Calculated properties

Calculations on HCOOH(ads) → COOH(ads) + H(ads) on Rh(111) at a PF$_{3}$ precoverage of 3.0 nm⁻² (supercell area of 1.01 nm²) with optB88-vdW//rev-vdW-DF2 (remark: the same calculation in rev-vdW-DF2 missed its lab check on clean surfaces' barriers; the clean surface's value is doubtful) yield a ΔE$_{a}$,app (covered − clean), with gas-phase reference states of -0.14 eV.

With optB88-vdW//rev-vdW-DF2, we obtain for the reaction CH3CH2I* → CH2CH2I* + H* on Ru(0001) precovered with 1.9 (Cp) per nm² (1.59 nm² cell) (remark: the same calculation in rev-vdW-DF2 missed its lab check on clean surfaces' barriers; the saddle is mainly another motion than the bond's breaking; a reactant or product has no intact minimum; the clean surface's cell may differ in width; the clean surface's value is doubtful; further bonds break past the saddle) a ΔE$_{a}$,app (covered − clean), with gas-phase reference states of 0.17 eV.

With r²SCAN+rVV10//rev-vdW-DF2, we obtain for chd* → cyclo[CH$_{2}$CHCHCHCHCH]* + H* on Mo(110) at a CO precoverage of 10.7 nm⁻² (1.12 nm² cell, chd: 1,3-cyclohexadiene) (remark: the same calculation in rev-vdW-DF2 missed its lab check on clean surfaces' barriers; it binds differently on the clean surface; the top lies below the separated reactants or products) a ΔE$_{a}$,app (covered − clean), with gas-phase reference states of 2.14 eV.

With r²SCAN+rVV10//rev-vdW-DF2, we obtain for the elementary step AlH(CH$_{3}$)$_{2}$* → Al(CH$_{3}$)$_{2}$* + H* on Al$_{3}$Sc(111) (Al/Sc termination, CH$_{3}$ precoverage 8.6 nm⁻²) (supercell area of 1.16 nm²) (remark: the same calculation in rev-vdW-DF2 missed its lab check on clean surfaces' barriers; it binds differently on the clean surface) a ΔE$_{a}$,app (covered − clean), with gas-phase reference states of 2.10 eV.

With optB88-vdW//rev-vdW-DF2, we obtain for SiH$_{2}$I$_{2}$(ads) → SiHI$_{2}$(ads) + H(ads) on MoSi$_{2}$(112) (tetragonal, Si termination, F precoverage 14.5 nm⁻²) (supercell area of 1.24 nm²) (remark: the same calculation in rev-vdW-DF2 missed its lab check on clean surfaces' barriers; the layer has a lower arrangement that the search missed; the surface itself rearranges; the layer rearranges into a higher form than its reference, and a lower one may exist; may include a further rebuilding of the surface; the clean surface was searched harder than the layer; it binds differently on the clean surface) a ΔE$_{a}$,app (covered − clean), with gas-phase reference states of 1.19 eV.

With RPBE//rev-vdW-DF2, we obtain for the dissociation of adsorbed TiI4 into adsorbed TiI3 and I on the Si-terminated C54-TiSi2(111) surface precovered with 3.7 N(CH3)2/nm² (lateral cell area: 1.36 nm²) (remark: the surface itself rearranges; the layer rearranges into a higher form than its reference, and a lower one may exist; it binds differently on the clean surface; the clean surface's value is doubtful) a ΔE$_{a}$,app (covered − clean), with gas-phase reference states of 3.25 eV.

With optB88-vdW//rev-vdW-DF2, we obtain for the reaction Ir(EtCp)(chd)* → Ir(cyclo[C(CHCH3)CHCHCHCH])(chd)* + H* on Ir(211) precovered with 5.5 H per nm² (1.82 nm² cell, chd: 1,3-cyclohexadiene) (remark: the same calculation in rev-vdW-DF2 missed its lab check on clean surfaces' barriers; the clean surface's value is doubtful) a ΔE$_{a}$,app (covered − clean), with gas-phase reference states of 1.90 eV.

Calculations on the reaction OH* → H* + O* on Ru/Si-terminated CsCl-type RuSi(110) precovered with 13.4 O per nm² (0.97 nm² cell) with RPBE//rev-vdW-DF2 (remark: the layer has a lower arrangement that the search missed; the barrier may be too high, as the path starts above the reactants' lowest state; the surface itself rearranges; counts from the reactant's rearranged layer; the top may be too high, as its layer is in a higher form than the reactant's; may include a further rebuilding of the surface) yield a ΔE$_{a}$,app (covered − clean), with gas-phase reference states of 0.23 eV.